Simulation summary

r²SCAN run on Ba5 O15 Ta4 (space group P-3m1, trigonal), neutral vacant barium site, 2d (1/3, 2/3, z) with z = 0.21, Ba-rich chemical potentials finished: defect formation enthalpy ΔHf = 9.8 eV
r2SCAN with HSE06 band edges run on As1 Cd2 Na3 O6 (space group C2/m, monoclinic), vacant oxygen site, Wyckoff 4i, x = 0.29, y = 0, z = 0.7, growth conditions giving the defect its lowest formation energy (remark: further charges may be stable) finished: formation energy at the VBM for charge state +2 = -2.65 eV, formation energy at the VBM for charge state +1 = -0.79 eV, formation energy at the VBM for charge state 0 = 1.15 eV
HSE06 run on SrGa3AlO7 (space group C2/c, monoclinic), substitutionally disordered alloy finished: theoretical electronic band gap Eg with SOC included = 4.62 eV, theoretical band gap bowing parameter = 0.19 eV
HSE06 run on S5 Se1 Sr6 (space group C2/m, monoclinic), nitrogen replacing sulfur, 4h site at (0, 0.17, 0.5) (remark: further charges may be stable) finished: (0/+2) thermodynamic transition level above the valence band edge = 0.80 eV, (0/+2) thermodynamic transition level below the conduction band edge = 2.55 eV, (−1/0) thermodynamic transition level above the valence band edge = 1.78 eV, (−1/0) thermodynamic transition level below the conduction band edge = 1.58 eV
r²SCAN run on Ge1 Sc6 Te5 (space group C2/m, monoclinic), (010) face, Te termination above Te and 2 Sc finished: γ_surf = 0.6 J/m²
r2SCAN+rVV10 run on Au1 Cd1 Cs1 S2 (space group Cmme, orthorhombic), (111) face, a half-occupied layer of Cs termination above a half-occupied layer of Au, a half-occupied layer of Cs and Cd, from the bulk band edges finished: EA = 1.9 eV
HSE06 run on C1 Cs1 F1 O3 Pb1 (space group P-6m2, hexagonal), (10-10) face, Cs termination above 2 O, from the bulk band edges finished: EA = -0.6 eV
r2SCAN+rVV10 with HSE06 band edges run on O1 Se3 Te1 (space group P1, triclinic), vacant selenium site, at (0.12, 0.56, 0.36), Wyckoff 1a (remark: further charges may be stable; From another starting structure this defect rearranged the whole cell, so a lower form exists, its energies are upper limits, and its levels may be wrong) finished: 300 K emission peak width (FWHM) for capture of a CBM electron by the +2 charge state = 0.51 eV
r²SCAN run on Li1 P1 Sr1 (space group P6_3/mmc, hexagonal), (0001) face, a half-occupied layer of Sr termination above LiP (remark: The ionisation energy lies outside the usual range, so it may be wrong) finished: displacement of surface strontium atoms away from the middle of the slab = -0.41 Å
r²SCAN run on Ba6 Fe8 S15 (space group I4/m, tetragonal), (100) face, a half-occupied layer of Ba termination above 2 S, from the bulk band edges finished: E_vac − E_VBM = 4.2 eV
r2SCAN+rVV10 with HSE06 band edges run on ordered Mg0.75Cd0.25Te (space group P-4m2, tetragonal) finished: p-type pinning level above the valence band edge = 0.21 eV, depth of the n-type pinning level below EC = 0.21 eV
r²SCAN run on Zr5Al3C (space group P63/mcm), (0001) surface, ending in Zr2C over Zr3Al3 finished: electron work function = 3.0 eV
HSE06 run on Ga1 O6 Sb1 Sr2 (space group Fm-3m, cubic), (100) face, GaSbO4 termination above Sr2O2, from the bulk band edges finished: EA = 3.7 eV
PBE0 run on cubic BN, defect pair of sulfur replacing nitrogen and carbon replacing boron (remark: C_B–S_N can rearrange into a lower defect) finished: (+1/+2) thermodynamic transition level above the valence band edge = 4.38 eV
r2SCAN+rVV10 run on ordered MgTe0.25Se0.75 (space group R3m, rhombohedral), neutral vacant magnesium site, 3a position, fractional coordinates 0, 0, 0, magnesium-rich environment finished: defect formation enthalpy ΔHf = 3.8 eV
HSE06 run on Mg2 O1 Se1 (space group Pmmn, orthorhombic), cobalt replacing magnesium, at (0.25, 0.25, 0.17), Wyckoff 2a finished: (−1/0) thermodynamic transition level above the valence band edge = 2.28 eV, (−1/0) thermodynamic transition level below the conduction band edge = 1.29 eV